DFT results

adsorbate-free W(110), surface W atom (bonded to H and 10 W, and to C and Mo of the adsorbate; 0.1 Å above the adsorbate-free surface's top heavy atom) beside intact adsorbed Mo(C6H6)2, adsorbate coverage of 0.88 per nm²; r2SCAN+rVV10 (remark: partly dissociated, with a bond stretched by over 18%); d_W-H: 2.09 Å; minimum bond distance r_min(W–W): 2.74 Å; max. W-W bond distance: 3.22 Å; d(W–C_ads): 2.45 Å; d(W–Mo_ads): 3.00 Å